When SrNbF6 (Fm-3m) (-1.2% uniaxial strain along [110]) is calculated with LDA, the volume is 20 Å³ per atom.

When Mn$_{2}$Fe$_{5}$Ni$_{3}$ (P2/m, no. 10) is calculated with MACE-MPA-0 (machine-learned potential), the volume is 11 Å³ per atom.